According to TM, BiTe [Fm-3m] (on the lattice of InTe) has a density of states within about 0.2 eV of the Fermi level of 0.678 states/eV per atom and a mean Fermi velocity of 13.27 10⁵ m/s.
At the r2SCAN+rVV10+SOC level, ZrPt2S2Te4 [P3m1] shows a density of states within about 0.2 eV of the Fermi level of 0.414 states/eV per atom.
According to PBEsol, Mo2AuC [R-3m] (with the lattice vectors of Nb2AuC) has a density of states within about 0.2 eV of the Fermi level of 0.700 states/eV per atom, a mean Fermi velocity of 3.803 10⁵ m/s, a Drude plasma energy (mean over directions) of 4.602 eV, a Drude plasma energy (in the basal plane) of 4.549 eV, a Drude plasma energy (along c) of 4.706 eV and a resistivity times mean free path, ρλ (mean over directions) of 10.01 10⁻¹⁶ Ω m².
At the OFR2 level, W2B [I4/mcm] shows a density of states within about 0.2 eV of the Fermi level of 0.560 states/eV per atom.
At the PBEsol level, HfAsP [P4/nmm] shows a density of states within about 0.2 eV of the Fermi level of 0.349 states/eV per atom, a shear modulus (Hill average) of 58.37 GPa, a Young's modulus (Hill average) of 152.6 GPa, an elastic constant C11 of 200.3 GPa, an elastic constant C12 of 101.6 GPa and an elastic constant C13 of 79.35 GPa.
At the HSE06 level, NiGe [Pmmn] (on the lattice of NiSi) shows a density of states within about 0.2 eV of the Fermi level of 0.197 states/eV per atom and a mean Fermi velocity of 8.356 10⁵ m/s.
At the PBEsol level, ZrCoNiSi2 [I-4m2] (uniaxial [001] strain of +2%, laterally clamped) shows a density of states within about 0.2 eV of the Fermi level of 0.724 states/eV per atom, a spin polarisation near the Fermi level of 13.55 %, a largest spin moment on one atom of 0.325 μB, an energy relative to the unstrained cell of 5.157 meV/atom and a uniaxial stress, positive in tension of 5.901 GPa.
At the r2SCAN+D3(BJ) level, ordered Zr0.5Ti0.5N [Pmma] shows a density of states within about 0.2 eV of the Fermi level of 0.329 states/eV per atom.
At the rev-vdW-DF2 level, Ni2Ru3 [R-3m] shows a density of states within about 0.2 eV of the Fermi level of 1.486 states/eV per atom.
According to SOGGA, NbTiSi [Fmmm] has a density of states within about 0.2 eV of the Fermi level of 0.679 states/eV per atom.
According to HSE06, L12 Mn3Pt [Pm-3m] has a density of states within about 0.2 eV of the Fermi level of 0.394 states/eV per atom, a spin polarisation near the Fermi level of -29.61 % and a largest spin moment on one atom of 4.365 μB. Experimentally, it has an ordered moment of 3 μB (cubic, for Mn, 77 K).
According to MS-PBEl, Ni2Ge [P6_3/mmc] has a density of states within about 0.2 eV of the Fermi level of 0.596 states/eV per atom.